Crystal; Case; Method; Remark; O–Si bond length [Å]; d(O–Al_ads) [Å]
dried a-SiO2 slab with a free OH coverage of 1.4 nm⁻² and strained Si exposed at the surface; "surface O atom (bonded to Si, and to Al of the adsorbate; 1.7 Å below the adsorbate-free surface's top heavy atom) beside reacted AlCl3 (split into AlCl2 (on O) and Cl (on Si)), coverage 0.69 per nm²"; r2SCAN+rVV10; "one small patch, and a learned potential made the glass; the surface is metastable, as it has a lower form; other products may be lower"; 1.60; 1.73